Simulation summary

[r2SCAN meta-GGA] Mo [Im-3m], cleavage fracture on a (100) plane decorated with Sc_Mo substitutional defects, Γ_Sc = 2.52 nm⁻² (1 per 4 primitive 2D cells), cell charge q = 0, cut between atomic planes spaced by 1.58 Å, post-cleavage state with Sc on the geometry-optimized surface (remark: r2SCAN probably overstates the clean faces' magnetism): work function (of the face with Sc) = 3.6 eV
[r2SCAN meta-GGA] SiC(10-14) slab [P63mc], 4H polytype, 16.5 Å slab, relaxed in a 1×1 cell, cleaved between planes 0.16 Å apart, Si-terminated on one side and C-terminated on the other (remark: may depend on the slab's thickness): work function (on the side cut with Si outermost) = 5.0 eV, work function (on the side cut with C outermost) = 4.7 eV
[r2SCAN meta-GGA] Rh [Fm-3m], cleavage fracture on a (111) plane decorated with Ti_Rh substitutional defects, Γ_Ti = 4.0 nm⁻² (1 per 4 primitive 2D cells), cell charge q = 0, cut between atomic planes spaced by 2.19 Å, post-cleavage state with Ti on the geometry-optimized surface (remark: r2SCAN probably overstates the clean faces' magnetism): work function (of the face with Ti) = 4.9 eV
[RPBE] single pseudomorphic atomic layer of Ru on Pt(111) (remark: the added element's arrangement is assumed): work function = 5.0 eV